We ran GGA-PBEsol on AlInSe2 in R3m and found that its mean atomic volume is 23 Å^3/atom.